Calculated properties

Cs2SrNpO6 (Fm-3m) / DFT-r2SCAN / Sr 4d partial density of states at the Fermi level per eV per Sr atom 0.14 / Np 6d partial density of states at the Fermi level per eV per Np atom 0.001 / Np 5f partial density of states at the Fermi level per eV per Np atom 0.72 / O 2p partial density of states at the Fermi level per eV per O atom 1.46
Ba4GaSb (Pnma) / DFT-r2SCAN / NN Ba–Ga separation 3.35 angstrom / NN Ba–Sb separation 3.44 angstrom
Sc4C2TeSe (P-6m2) / DFT-r2SCAN / NN Sc–C separation 2.35 angstrom / NN Sc–Se separation 2.75 angstrom / NN Sc–Te separation 2.97 angstrom
rhombohedral RuNb3(PO4)6 (R3, no. 146) / DFT-r2SCAN / formation energy from the elements -2.5 eV atom⁻¹
rhombohedral MgSn4Te5 (R-3m, no. 166) / r²SCAN+rVV10 / shear elastic modulus 27.7 GPa / Young's modulus 69.6 GPa / Poisson's coefficient ν 0.26 / ρ_calc 6.15 g/cc / bulk modulus of elasticity 47.6 GPa / universal elastic anisotropy (AU) 1.1
NaIn2PuI6 (R3) / r²SCAN+rVV10 / ab-plane hole mass 12 m0 / c-axis hole mass mh,c 46 m0
Nb4Co5Sb5 (I-4) / r²SCAN shifted to the HSE06 gap / theoretical absorption onset energy minus bandgap 0.37 eV / direct absorption edge (α = 10 μm⁻¹) 2.06 eV / α_dir(589 nm) 12 per μm / ideal PCE at 0.5 μm absorber thickness (direct transitions only) 19.7 %
Pd4Cu3As (I4/mmm) / DFT-r2SCAN / real dielectric function ε1(633 nm) -8.0 / imaginary part of the dielectric function at 633 nm 22
rhombohedral K2MnSnBr6 (R-3, no. 148) / r²SCAN+U+rVV10 / volume per atom 32 Å³ per atom
monoclinic CaAgF5 (P21/c, no. 14) / DFT-r2SCAN / formation energy from the elements -2.4 eV atom⁻¹
Mn2FeZn (P4mm) / DFT-r2SCAN / unscreened free-carrier plasma energy ħω_p 3.25 eV / smallest eigenvalue of the unscreened plasma frequency tensor 2.35 eV / lowest volume plasmon energy Ep 12.38 eV / plasmonic quality factor −ε1/ε2 at 633 nm 0.43 / opaque-surface solar absorptance α_sol 37 % / visible light transmittance of a 10 nm film 29 %
trigonal ordered Cs1.5K0.5NaAs (P3m1, no. 156) / r²SCAN+rVV10 / volume per atom 37 Å³ per atom
monoclinic Ba7SrPt3 (Cm, no. 8) / r²SCAN+rVV10 / Ba 5p orbital occupancy per atom 6.0 / occupied Ba 5p band center relative to the Fermi level -14.34 eV / Pt 5d orbital occupancy per atom 9.5 / occupied Pt 5d band center relative to the Fermi level -3.10 eV
monoclinic Na2CuZnF6 (P21/c, no. 14) / r²SCAN+U / average Bader charge of Na 0.91 e / average Bader charge of Cu 1.45 e / average Bader charge of Zn 1.51 e / average Bader charge of F -0.80 e
tetragonal ZrCuGeAs (P4/nmm, no. 129) / DFT-r2SCAN / electric field gradient Vzz at As -19.8 ×10²¹ V/m² / asymmetry parameter η of the As EFG tensor 0.00 / As quadrupolar coupling magnitude 149 MHz / highest As NQR frequency 74.4 MHz
monoclinic Ni5Si (Cm, no. 8) / DFT-r2SCAN / electric field gradient Vzz at Si 1.98 ×10²¹ V/m² / asymmetry parameter η of the Si EFG tensor 0.12